Relaxed structures from a DFT study of these cases:
- W on Ga's site with added H near the interface of amorphous Al2O3 on β-Ga2O3(-201)
- W on Ga's site near the interface of amorphous Al2O3 on β-Ga2O3(-201)

They can include metastable forms and reference structures, such as a clean host or a free molecule. Learned potentials proposed many of the starting structures, and made any amorphous part.

A periodic cell (Al48Ga59HO162W, charge -2, net moment 2 μB), relaxed in r2SCAN:
271
Lattice="10.5862 0 0 0.3246 10.5813 0 0 0 25.3893" pbc="T T T"
Al 0.486 9.951 0.017
Ga 5.981 8.695 0.096
Ga 3.694 6.67 0.198
Ga 9.894 2.271 0.329
Ga 7.837 0.151 0.393
Ga 1.71 4.243 0.438
O 3.393 4.866 0.838
O 5.462 6.949 0.785
O 7.613 9.088 1.036
O 0.996 2.685 1.097
O 6.23 4.023 1.146
O 0.411 5.521 1.077
O 4.784 9.954 1.101
O 9.61 0.474 1.174
O 3.899 1.916 1.228
O 8.406 6.139 1.159
O 6.662 1.429 1.269
O 2.631 7.691 1.294
O 10.505 8.494 1.316
O 1.868 10.432 1.316
O 8.847 3.388 1.43
Ga 6.473 5.888 2.008
Ga 4.359 3.76 2.08
Ga 2.093 1.602 2.221
Ga 1.055 7.188 2.245
Ga 8.703 8.03 2.172
Ga 3.238 9.278 2.156
Ga 5.093 0.788 2.398
Ga 7.289 2.894 2.462
Ga 9.401 4.947 2.476
Ga 10.854 10.113 2.62
O 4.96 5.309 3.127
O 2.783 3.206 3.167
O 7.139 7.361 3.153
O 3.334 0.385 3.291
O 5.519 2.528 3.323
O 9.908 6.716 3.263
O 7.681 4.638 3.356
O 2.088 6.029 3.43
O 4.306 8.188 3.419
O 1.499 8.834 3.411
O 0.643 1.075 3.486
O 9.273 9.445 3.457
O 6.469 10.254 3.511
O 8.338 1.761 3.594
O 10.538 3.931 3.579
Ga 3.802 6.495 3.951
Ga 6.006 8.533 4.017
Ga 10.021 2.262 4.143
Ga 1.679 4.353 4.071
Ga 7.808 0.099 4.157
Ga 3.204 0.52 5.15
Ga 9.759 6.888 5.135
Ga 5.387 2.647 5.182
Ga 7.57 4.766 5.206
Ga 1.387 8.957 5.25
O 4.908 0.956 5.703
O 7.086 3.075 5.737
O 9.276 5.209 5.727
O 0.859 7.277 5.74
O 3.078 9.429 5.747
O 2.064 1.714 5.949
O 4.227 3.846 5.911
O 1.5 4.489 5.933
O 6.424 5.968 5.94
O 3.679 6.609 5.859
O 5.878 8.71 5.897
O 7.696 0.255 5.997
O 9.871 2.382 5.989
O 8.614 8.058 5.955
O 10.797 10.162 5.99
Ga 4.868 5.378 6.936
Ga 4.111 8.348 6.941
Ga 0.506 1.135 6.991
Ga 8.112 2.024 7.015
Ga 2.69 3.245 6.965
Ga 10.293 4.144 6.987
Ga 1.908 6.231 6.955
Ga 7.065 7.488 6.98
Ga 9.238 9.587 7.01
Ga 6.264 10.481 6.972
O 9.317 0.771 8.014
O 6.554 1.439 8.002
O 0.909 2.893 7.971
O 8.733 3.573 8.001
O 3.123 5.013 7.956
O 0.37 5.656 8.023
O 5.289 7.13 7.969
O 2.534 7.771 7.964
O 7.466 9.232 7.999
O 4.723 9.89 7.969
O 1.56 0.056 8.201
O 3.752 2.169 8.161
O 5.918 4.294 8.164
O 8.11 6.413 8.219
O 10.284 8.503 8.222
Ga 3.254 0.503 8.773
Ga 5.414 2.64 8.798
Ga 7.579 4.755 8.823
Ga 9.793 6.834 8.838
Ga 1.391 8.964 8.779
Ga 0.738 3.045 9.836
Ga 3.038 5.1 9.828
Ga 9.183 0.899 9.888
Ga 5.164 7.277 9.853
Ga 7.344 9.38 9.876
O 2.48 3.404 10.277
O 4.738 5.565 10.328
O 0.307 1.341 10.376
O 6.874 7.686 10.394
O 9.051 9.781 10.406
O 5.854 0.005 10.617
O 3.124 0.634 10.618
O 8.013 2.103 10.633
O 5.267 2.776 10.646
O 10.14 4.225 10.592
O 4.016 8.482 10.607
O 1.263 9.07 10.634
O 7.449 4.888 10.668
O 9.722 6.973 10.703
O 2.032 6.229 10.869
Ga 1.332 0.281 11.643
Ga 3.483 2.395 11.647
Ga 6.457 1.539 11.679
Ga 8.61 3.643 11.685
Ga 5.617 4.549 11.724
Ga 7.822 6.639 11.73
Ga 2.481 7.96 11.71
Ga 10.079 8.728 11.718
Ga 4.645 10.003 11.675
Ga 10.707 5.674 11.806
H 1.559 3.964 12.237
O 3.88 4.092 12.48
O 1.976 1.744 12.646
O 6.24 6.095 12.649
O 10.672 10.321 12.61
O 4.722 1.218 12.718
O 6.852 3.291 12.723
O 8.498 8.178 12.669
O 2.877 9.661 12.699
O 7.528 0.451 12.838
O 9.745 2.604 12.823
O 8.958 5.408 12.793
O 5.687 8.915 12.846
O 0.73 7.677 12.877
W 2.304 5.296 13.023
O 3.458 6.936 12.992
Ga 9.216 0.942 13.388
Ga 0.881 3.017 13.449
Ga 5.154 7.271 13.547
Ga 7.357 9.369 13.466
Al 4.632 1.277 14.544
Al 2.741 9.839 14.502
Al 6.831 3.384 14.55
Al 8.949 5.54 14.648
Al 0.513 7.709 14.677
O 6.286 1.749 15.001
O 8.486 3.861 15.042
O 5.562 4.511 15.034
O 2.507 5.14 14.97
O 4.421 10.222 14.959
O 10.625 6.02 15.067
O 1.294 0.403 15.207
O 9.071 1.01 15.213
O 2.118 8.322 15.209
O 3.504 2.45 15.264
O 0.65 3.014 15.262
O 5.261 7.434 15.347
O 7.24 9.497 15.295
O 7.842 6.684 15.385
O 9.92 8.793 15.437
Al 3.837 4.222 15.792
Al 1.889 1.953 16.14
Al 7.262 0.698 16.188
Al 9.56 2.747 16.223
Al 5.979 5.943 16.215
Al 5.522 9.068 16.194
Al 10.46 10.398 16.235
Al 1.183 5.103 16.37
Al 8.361 8.201 16.395
O 4.411 5.42 17.026
Al 2.337 8.293 17.016
O 5.631 0.147 17.072
O 7.952 2.272 17.07
O 0.072 1.43 17.195
O 2.47 3.894 17.175
O 10.326 4.23 17.202
O 1.431 6.752 17.299
O 3.929 9.085 17.286
O 8.711 10.238 17.278
O 7.014 5.058 17.37
O 6.686 8.072 17.381
O 1.021 9.47 17.469
O 2.605 1.063 17.558
O 9.267 7.165 17.714
Al 4.084 0.188 17.919
Al 1.088 0.445 18.284
O 5.26 3.187 18.311
Al 7.066 3.31 18.264
Al 8.188 5.872 18.343
Al 3.897 4.318 18.448
Al 0.289 7.386 18.661
Al 7.881 0.451 18.893
Al 10.211 4.093 18.948
O 8.482 4.247 19.128
Al 6.632 8.252 19.14
O 6.889 1.808 19.378
O 4.373 0.527 19.638
O 10.737 5.733 19.564
O 2.142 7.924 19.573
O 4.163 5.616 19.7
O 7.461 6.756 19.709
O 4.947 8.408 19.751
O 7.611 9.552 19.757
O 9.257 0.575 19.923
O 0.446 2.859 19.876
O 3.416 3.139 19.918
O 10.338 8.53 19.941
O 1.228 0.159 19.955
Al 5.216 2.271 20.012
Al 3.643 7.227 20.12
Al 1.95 3.126 20.781
Al 1.283 9.095 20.814
Al 4.449 9.82 20.792
Al 10.596 1.257 20.907
Al 9.113 9.55 20.886
O 5.862 3.78 20.982
Al 5.007 5.314 21.313
Al 0.33 5.843 21.308
Al 7.976 6.463 21.377
O 1.619 4.669 21.719
O 4.084 6.906 21.83
O 2.944 9.451 21.76
O 5.39 1.511 21.905
O 1.605 1.855 21.937
O 9.253 5.242 21.858
O 8.673 7.989 21.924
O 0.946 7.333 22.006
O 10.66 10.211 21.957
O 6.4 6.263 22.078
O 5.545 9.362 22.108
O 9.523 2.193 22.248
O 8.175 10.509 22.347
Al 6.174 0.14 22.696
Al 5.614 3.135 22.686
O 4.293 4.423 22.765
Al 5.491 7.669 22.803
Al 8.91 3.728 22.88
Al 9.298 0.629 23.197
Al 2.656 4.765 23.162
O 7.212 3.703 23.473
Al 3.13 9.421 23.538
Al 1.761 1.732 23.652
Al 1.004 7.381 23.732
Al 8.636 8.303 23.656
O 6.934 7.969 23.994
O 3.069 0.54 24.101
O 2.08 3.41 24.164
O 2.211 6.135 24.237
O 9.89 7.051 24.247
O 4.29 8.179 24.209
O 1.56 8.956 24.275
O 0.266 1.036 24.363
O 5.279 2.439 24.383
O 9.762 4.137 24.419
O 9.439 9.726 24.416
O 6.23 10.527 24.488
O 8.274 1.685 24.688
Al 4.512 0.995 25.115
Al 6.826 2.901 25.1
Al 9.601 5.662 25.288

A periodic cell (Al48Ga59HO162W, charge -4), relaxed in r2SCAN:
271
Lattice="10.5862 0 0 0.3246 10.5813 0 0 0 25.3893" pbc="T T T"
Al 0.489 9.941 0.017
Ga 5.983 8.694 0.09
Ga 3.7 6.659 0.199
Ga 9.896 2.259 0.326
Ga 7.841 0.149 0.386
Ga 1.716 4.229 0.448
O 3.405 4.856 0.807
O 5.47 6.945 0.757
O 7.623 9.081 1.008
O 1 2.665 1.075
O 6.234 4.019 1.125
O 0.423 5.513 1.05
O 8.413 6.134 1.134
O 4.789 9.958 1.071
O 9.61 0.47 1.157
O 6.668 1.436 1.232
O 3.903 1.909 1.21
O 2.63 7.694 1.266
O 10.512 8.498 1.293
O 1.869 10.428 1.297
O 8.841 3.386 1.396
Ga 6.476 5.885 1.998
Ga 4.364 3.756 2.072
Ga 2.096 1.596 2.219
Ga 1.061 7.188 2.241
Ga 8.706 8.027 2.167
Ga 3.24 9.273 2.152
Ga 5.091 0.786 2.396
Ga 7.292 2.894 2.456
Ga 9.401 4.946 2.47
Ga 10.856 10.11 2.619
O 2.779 3.208 3.135
O 4.963 5.308 3.102
O 7.14 7.36 3.129
O 9.913 6.716 3.244
O 3.336 0.378 3.277
O 5.524 2.521 3.306
O 7.684 4.634 3.341
O 2.096 6.025 3.41
O 4.311 8.184 3.397
O 1.506 8.83 3.398
O 9.272 9.444 3.439
O 0.643 1.073 3.471
O 6.477 10.245 3.485
O 8.344 1.753 3.572
O 10.545 3.923 3.555
Ga 3.81 6.489 3.958
Ga 6.009 8.525 4.022
Ga 10.024 2.26 4.148
Ga 1.685 4.352 4.072
Ga 7.808 0.096 4.162
Ga 3.205 0.517 5.147
Ga 9.757 6.888 5.128
Ga 5.386 2.645 5.177
Ga 7.571 4.764 5.2
Ga 1.387 8.954 5.247
O 4.915 0.946 5.692
O 7.088 3.069 5.73
O 9.28 5.204 5.722
O 0.86 7.274 5.738
O 3.079 9.425 5.746
O 2.059 1.71 5.942
O 4.223 3.847 5.898
O 1.493 4.487 5.934
O 6.425 5.968 5.937
O 3.678 6.614 5.864
O 5.878 8.713 5.902
O 7.695 0.256 6
O 9.866 2.377 5.99
O 8.614 8.059 5.959
O 10.794 10.159 5.987
Ga 4.869 5.375 6.931
Ga 0.506 1.129 6.991
Ga 8.108 2.022 7.019
Ga 2.69 3.239 6.96
Ga 10.293 4.141 6.991
Ga 1.907 6.232 6.96
Ga 7.066 7.487 6.982
Ga 4.109 8.347 6.952
Ga 9.24 9.583 7.015
Ga 6.261 10.481 6.981
O 9.314 0.765 8.022
O 6.555 1.436 8.017
O 0.904 2.881 7.971
O 8.731 3.568 8.007
O 3.126 5.013 7.952
O 0.377 5.649 8.041
O 5.296 7.128 7.978
O 2.538 7.764 7.99
O 7.468 9.233 8.012
O 4.723 9.885 7.987
O 3.761 2.154 8.145
O 1.553 0.054 8.221
O 5.911 4.295 8.177
O 8.107 6.414 8.238
O 10.281 8.505 8.247
Ga 3.251 0.501 8.784
Ga 5.408 2.639 8.811
Ga 7.579 4.75 8.829
Ga 1.392 8.96 8.805
Ga 9.796 6.829 8.85
Ga 0.741 3.032 9.834
Ga 3.026 5.112 9.816
Ga 9.174 0.889 9.889
Ga 5.165 7.284 9.853
Ga 7.347 9.384 9.883
O 2.509 3.38 10.21
O 4.728 5.574 10.349
O 0.292 1.336 10.399
O 6.871 7.694 10.425
O 9.051 9.776 10.446
O 5.86 0.014 10.643
O 3.119 0.641 10.639
O 7.997 2.091 10.645
O 10.11 4.201 10.577
O 4.032 8.502 10.628
O 5.249 2.796 10.674
O 7.442 4.882 10.687
O 9.725 6.953 10.732
O 1.262 9.062 10.674
O 2.068 6.244 10.942
Ga 3.445 2.405 11.644
Ga 1.321 0.317 11.689
Ga 6.446 1.545 11.696
Ga 8.597 3.612 11.691
Ga 5.628 4.561 11.716
Ga 7.826 6.642 11.741
Ga 2.516 7.983 11.735
Ga 10.105 8.705 11.733
Ga 4.649 10.02 11.685
Ga 10.658 5.596 11.816
H 1.654 4.16 11.929
O 3.816 4.131 12.494
O 1.933 1.816 12.648
O 4.708 1.244 12.74
O 6.832 3.292 12.742
O 6.247 6.098 12.671
O 8.52 8.17 12.703
O 2.881 9.685 12.727
O 10.683 10.294 12.661
O 9.744 2.627 12.848
O 8.939 5.4 12.818
O 7.538 0.473 12.867
W 2.277 5.293 12.948
O 0.776 7.602 12.914
O 5.695 8.94 12.873
O 3.475 6.953 13.019
Ga 9.245 0.964 13.395
Ga 0.895 3.227 13.453
Ga 7.377 9.382 13.463
Ga 5.161 7.286 13.556
Al 2.744 9.83 14.521
Al 4.622 1.295 14.556
Al 6.818 3.387 14.559
Al 8.933 5.53 14.665
Al 0.529 7.679 14.704
O 6.277 1.756 15.028
O 5.552 4.52 15.036
O 2.482 5.191 14.959
O 4.417 10.24 14.989
O 8.466 3.855 15.073
O 10.591 6.013 15.111
O 1.287 0.381 15.227
O 9.064 0.999 15.227
O 2.127 8.318 15.232
O 3.496 2.471 15.273
O 0.632 2.994 15.306
O 7.245 9.499 15.301
O 7.824 6.673 15.41
O 5.268 7.447 15.361
O 9.929 8.776 15.452
Al 3.806 4.271 15.776
Al 1.88 1.934 16.107
Al 7.273 0.689 16.182
Al 9.571 2.733 16.235
Al 5.991 5.95 16.212
Al 5.529 9.072 16.201
Al 10.462 10.386 16.24
Al 1.173 5.081 16.356
Al 8.363 8.207 16.402
O 4.423 5.439 17.027
Al 2.343 8.282 17.032
O 5.64 0.144 17.089
O 7.961 2.249 17.103
O 0.049 1.402 17.218
O 2.478 3.932 17.191
O 10.313 4.231 17.223
O 1.425 6.749 17.306
O 3.93 9.088 17.299
O 8.71 10.215 17.281
O 7.012 5.049 17.38
O 6.691 8.075 17.389
O 2.6 1.071 17.55
O 1.024 9.457 17.484
O 9.261 7.165 17.724
Al 4.082 0.195 17.912
Al 1.09 0.439 18.282
O 5.26 3.189 18.317
Al 7.065 3.307 18.274
Al 8.187 5.869 18.346
Al 3.898 4.327 18.436
Al 0.286 7.389 18.655
Al 7.885 0.463 18.881
Al 10.207 4.098 18.961
O 8.477 4.248 19.146
Al 6.639 8.259 19.141
O 6.885 1.808 19.393
O 4.365 0.53 19.632
O 10.734 5.739 19.57
O 2.15 7.927 19.573
O 4.166 5.617 19.697
O 7.461 6.76 19.71
O 4.952 8.409 19.744
O 7.616 9.56 19.752
O 9.262 0.581 19.911
O 0.449 2.864 19.88
O 3.419 3.142 19.922
O 10.34 8.535 19.937
O 1.235 0.161 19.954
Al 5.211 2.275 20.016
Al 3.651 7.228 20.115
Al 1.953 3.129 20.783
Al 1.285 9.096 20.814
Al 4.452 9.822 20.785
Al 10.599 1.259 20.904
Al 9.116 9.561 20.882
O 5.865 3.784 20.981
Al 5.009 5.316 21.312
Al 0.33 5.848 21.312
Al 7.978 6.468 21.378
O 1.622 4.673 21.717
O 4.093 6.91 21.82
O 2.951 9.453 21.754
O 5.385 1.513 21.892
O 1.609 1.856 21.934
O 9.252 5.245 21.851
O 8.676 7.994 21.921
O 10.663 10.214 21.945
O 0.947 7.343 21.998
O 6.402 6.264 22.075
O 5.564 9.363 22.083
O 9.527 2.195 22.232
O 8.181 10.527 22.323
Al 6.18 0.145 22.682
Al 5.615 3.134 22.686
O 4.292 4.423 22.757
Al 5.496 7.677 22.799
Al 8.91 3.725 22.873
Al 9.298 0.634 23.197
Al 2.657 4.762 23.166
O 7.214 3.696 23.464
Al 3.133 9.425 23.535
Al 1.765 1.73 23.653
Al 1.01 7.382 23.728
Al 8.643 8.292 23.659
O 6.939 7.969 23.979
O 3.076 0.542 24.087
O 2.083 3.407 24.156
O 2.22 6.144 24.211
O 9.897 7.043 24.231
O 4.3 8.193 24.184
O 0.269 1.028 24.345
O 1.562 8.959 24.257
O 5.284 2.431 24.369
O 9.77 4.138 24.392
O 9.446 9.72 24.394
O 6.236 10.526 24.462
O 8.285 1.672 24.657
Al 4.522 0.983 25.114
Al 6.83 2.888 25.104
Al 9.611 5.651 25.279

A periodic cell (Al48Ga59HO162W, charge +4), relaxed in r2SCAN:
271
Lattice="10.5862 0 0 0.3246 10.5813 0 0 0 25.3893" pbc="T T T"
Al 0.455 9.947 0.023
Ga 5.971 8.684 0.127
Ga 3.679 6.659 0.202
Ga 9.884 2.264 0.349
Ga 7.827 0.148 0.419
Ga 1.691 4.236 0.446
O 3.376 4.862 0.834
O 5.442 6.95 0.798
O 0.984 2.683 1.115
O 0.396 5.519 1.083
O 7.597 9.084 1.054
O 4.765 9.947 1.11
O 9.59 0.476 1.188
O 3.886 1.911 1.247
O 6.217 4.016 1.161
O 8.387 6.138 1.168
O 6.654 1.424 1.281
O 2.62 7.683 1.291
O 10.486 8.494 1.311
O 1.851 10.434 1.319
O 8.839 3.377 1.444
Ga 6.465 5.885 2.004
Ga 4.349 3.758 2.076
Ga 3.219 9.274 2.146
Ga 2.088 1.599 2.228
Ga 1.04 7.179 2.217
Ga 8.695 8.022 2.175
Ga 5.085 0.78 2.402
Ga 7.284 2.892 2.469
Ga 9.397 4.94 2.466
Ga 10.85 10.113 2.619
O 4.956 5.298 3.14
O 2.788 3.198 3.192
O 7.134 7.348 3.173
O 3.331 0.377 3.304
O 5.524 2.515 3.342
O 9.904 6.709 3.257
O 7.685 4.629 3.371
O 4.279 8.203 3.45
O 1.5 8.828 3.398
O 0.646 1.065 3.514
O 2.063 6.045 3.459
O 9.276 9.436 3.473
O 10.516 3.948 3.617
O 6.443 10.262 3.558
O 8.318 1.783 3.651
Ga 3.791 6.496 3.912
Ga 1.668 4.354 4.044
Ga 5.995 8.525 3.997
Ga 7.806 0.096 4.132
Ga 10.023 2.263 4.132
Ga 3.221 0.488 5.138
Ga 9.771 6.878 5.1
Ga 5.42 2.62 5.174
Ga 7.608 4.754 5.196
Ga 1.4 8.953 5.212
O 4.89 0.965 5.785
O 7.08 3.103 5.828
O 9.287 5.229 5.798
O 0.843 7.301 5.779
O 3.061 9.428 5.817
O 1.524 4.476 5.946
O 3.688 6.592 5.874
O 5.867 8.674 5.922
O 7.704 0.253 5.999
O 2.104 1.676 6.008
O 9.918 2.394 6.015
O 4.283 3.797 5.997
O 6.462 5.934 5.996
O 8.632 8.041 5.952
O 10.822 10.153 5.991
Ga 2.712 3.213 6.935
Ga 4.9 5.368 6.903
Ga 1.926 6.231 6.884
Ga 7.09 7.484 6.938
Ga 4.123 8.317 6.937
Ga 9.252 9.581 6.939
Ga 0.523 1.115 6.959
Ga 8.148 2.01 6.991
Ga 10.342 4.135 6.983
Ga 6.28 10.455 6.951
O 3.145 5.005 7.937
O 9.352 0.773 7.996
O 6.591 1.416 8.036
O 0.988 2.925 8.048
O 5.26 7.067 8.039
O 2.556 7.713 8.037
O 7.474 9.206 7.98
O 4.753 9.851 8.015
O 8.791 3.547 8.055
O 0.437 5.644 8.083
O 10.263 8.544 8.23
O 1.541 0.079 8.253
O 3.699 2.235 8.339
O 8.094 6.442 8.252
O 5.86 4.373 8.354
Ga 3.264 0.483 8.701
Ga 5.447 2.626 8.742
Ga 7.618 4.751 8.742
Ga 9.805 6.851 8.726
Ga 1.39 8.959 8.699
Ga 2.998 5.142 9.686
Ga 9.229 0.913 9.822
Ga 7.351 9.347 9.811
Ga 0.831 3.066 9.875
Ga 5.149 7.236 9.87
O 0.329 1.39 10.437
O 6.837 7.674 10.445
O 9.023 9.831 10.415
O 3.134 0.583 10.605
O 2.524 3.617 10.647
O 9.709 7.019 10.637
O 1.232 9.069 10.603
O 6.205 10.549 10.615
O 8.092 2.106 10.653
O 5.34 2.761 10.666
O 10.305 4.262 10.724
O 7.556 4.886 10.654
O 4.508 5.571 10.741
O 3.997 8.413 10.669
O 2.032 6.164 11.022
Ga 3.615 2.208 11.535
Ga 1.346 0.299 11.631
Ga 6.559 1.461 11.631
Ga 5.937 4.435 11.606
Ga 10.055 8.778 11.628
Ga 4.697 9.942 11.639
Ga 8.75 3.607 11.671
Ga 10.717 5.842 11.742
Ga 7.896 6.654 11.684
Ga 2.404 8.049 11.681
O 2.053 1.819 12.609
W 3.038 5.192 12.611
O 10.726 10.271 12.625
O 4.768 1.133 12.694
O 7 3.272 12.743
O 4.212 3.86 12.701
O 6.348 6.013 12.675
O 8.554 8.161 12.665
O 2.871 9.624 12.702
O 9.137 5.428 12.795
O 0.724 7.506 12.821
O 5.744 8.892 12.846
O 7.564 0.428 12.851
O 9.784 2.558 12.874
O 1.34 4.647 12.931
O 3.55 6.93 12.937
Ga 9.251 0.878 13.392
Ga 0.877 2.873 13.496
Ga 5.332 7.266 13.524
Ga 7.425 9.349 13.465
Al 4.677 1.174 14.511
Al 2.785 9.721 14.504
Al 6.953 3.348 14.561
O 3.23 5.163 14.609
Al 9.121 5.503 14.623
Al 0.56 7.66 14.675
O 4.459 10.123 14.926
O 6.294 1.745 14.975
H 3.237 6.072 14.957
O 1.302 0.307 15.095
O 8.596 3.87 15.075
O 0.202 5.945 15.129
O 9.08 0.997 15.208
O 5.745 4.521 15.194
O 2.179 8.207 15.234
O 3.533 2.331 15.276
O 0.799 3.02 15.293
O 7.988 6.683 15.306
O 5.275 7.324 15.349
O 7.244 9.475 15.285
O 9.962 8.761 15.427
Al 1.862 1.726 16.02
Al 4.2 3.849 16.002
Al 6.446 6.08 15.988
Al 7.254 0.69 16.167
Al 5.523 9.067 16.213
Al 10.433 10.372 16.245
Al 9.597 2.726 16.27
Al 8.423 8.316 16.481
Al 1.097 5.197 16.608
O 5.604 0.153 17.049
O 7.919 2.298 17.036
O 0.081 1.416 17.119
O 2.758 4.449 17.066
Al 2.292 8.344 17.153
O 10.398 4.157 17.291
O 3.916 9.094 17.268
O 8.692 10.219 17.255
O 6.898 5.236 17.436
O 1.369 6.812 17.353
O 6.703 8.072 17.351
O 1.011 9.548 17.448
O 2.588 1.104 17.547
O 5.051 3.496 17.604
O 9.248 7.173 17.724
Al 4.067 0.182 17.949
Al 6.932 3.396 18.128
Al 1.044 0.506 18.322
Al 8.154 5.933 18.436
Al 3.764 4.2 18.604
Al 0.236 7.411 18.751
Al 7.763 0.531 18.891
Al 10.115 4.08 19.042
O 8.381 4.238 19.05
O 6.581 1.9 19.152
Al 6.588 8.275 19.152
O 2.094 7.957 19.488
O 4.128 5.615 19.57
O 10.647 5.739 19.584
O 4.319 0.485 19.68
O 4.885 8.391 19.699
O 7.523 9.628 19.726
O 7.436 6.816 19.762
O 9.144 0.703 19.894
O 0.445 2.853 19.861
O 3.398 3.009 19.856
O 10.272 8.601 19.937
O 1.162 0.182 19.97
Al 3.577 7.217 20.089
Al 5.161 2.094 20.266
Al 1.925 3.089 20.818
Al 4.388 9.746 20.818
Al 10.522 1.276 20.94
O 5.749 3.735 20.909
Al 1.208 9.128 20.866
Al 9.033 9.606 20.915
Al 4.981 5.313 21.31
Al 0.295 5.829 21.346
Al 7.949 6.498 21.445
O 1.629 4.665 21.674
O 4.055 6.869 21.757
O 2.888 9.414 21.76
O 9.215 5.24 21.851
O 8.628 8.035 21.945
O 10.585 10.243 21.932
O 5.365 1.49 21.957
O 1.586 1.833 21.95
O 0.913 7.348 21.975
O 6.36 6.229 22.089
O 5.523 9.326 22.091
O 9.495 2.216 22.244
O 8.126 10.573 22.316
O 4.25 4.401 22.726
Al 6.139 0.086 22.75
Al 5.577 3.145 22.751
Al 5.458 7.644 22.831
Al 8.876 3.732 22.914
Al 9.238 0.662 23.235
Al 2.621 4.753 23.176
O 7.169 3.701 23.465
Al 3.091 9.407 23.561
Al 1.733 1.719 23.68
Al 0.977 7.381 23.724
Al 8.612 8.289 23.7
O 6.902 7.961 23.997
O 3.047 0.526 24.099
O 2.046 3.404 24.161
O 2.177 6.132 24.212
O 9.866 7.041 24.232
O 4.246 8.14 24.183
O 1.513 8.959 24.263
O 0.228 1.035 24.365
O 5.251 2.427 24.402
O 9.734 4.142 24.426
O 9.393 9.737 24.412
O 6.192 10.506 24.508
O 8.25 1.686 24.686
Al 4.477 0.977 25.138
Al 6.804 2.887 25.126
Al 9.582 5.663 25.297
